DFT results

Task: estimate the transition-state theory on r2SCAN+rVV10 with rev-vdW-DF2's prefactor result for a single Na adatom on uncoated RuAl(110) (remark: this method missed its lab check on barriers; the program warned about an electronic state; the slab's magnetism may be an artefact).
Answer: per-path rate constant for hopping in the direction with the second-lowest barrier at 25 °C 1.2e+10 s⁻¹ and per-path rate constant for hopping in the direction with the second-lowest barrier at 100 °C 3.2e+10 s⁻¹

Q: What does transition-state theory on HSE06//r2SCAN+rVV10 with r2SCAN+rVV10's prefactor give for a single Cr adatom on uncoated GaN(10-10) (remark: the same calculation in r2SCAN+rVV10 missed its lab check on barriers; the adatom is metastable, as it's lower once it enters or rearranges the surface; assumes that the spin changes freely along the path)?
A: The per-path rate constant for hopping in the direction with the second-lowest barrier at 25 °C is 2.2e-08 s⁻¹, the per-path rate constant for hopping in the direction with the second-lowest barrier at 100 °C is 0.00030 s⁻¹, the per-path rate constant for hopping in the direction with the second-lowest barrier at 250 °C is 16 s⁻¹ and the per-path rate constant for hopping in the direction with the second-lowest barrier at 400 °C is 6600 s⁻¹.

Q: What does transition-state theory on RPBE with PBEsol's prefactor give for a single Si adatom on Ir(110) (remark: the same calculation in r2SCAN+rVV10 missed its lab check on barriers)?
A: The per-path rate constant for hopping in the direction with the second-lowest barrier at 25 °C is 7e-05 s⁻¹, the per-path rate constant for hopping in the direction with the second-lowest barrier at 100 °C is 0.15 s⁻¹, the per-path rate constant for hopping in the direction with the second-lowest barrier at 250 °C is 950 s⁻¹ and the per-path rate constant for hopping in the direction with the second-lowest barrier at 400 °C is 120000 s⁻¹.

Task: estimate the transition-state theory on r2SCAN+rVV10 with PBEsol's prefactor result for a single Pt adatom on the Ru(10-10) surface (remark: this method missed its lab check on barriers; the slab's magnetism may be an artefact).
Answer: per-path rate constant for hopping in the direction with the second-lowest barrier at 25 °C 6.8e-10 s⁻¹, per-path rate constant for hopping in the direction with the second-lowest barrier at 100 °C 1.3e-05 s⁻¹, per-path rate constant for hopping in the direction with the second-lowest barrier at 250 °C 1.0 s⁻¹ and per-path rate constant for hopping in the direction with the second-lowest barrier at 400 °C 540 s⁻¹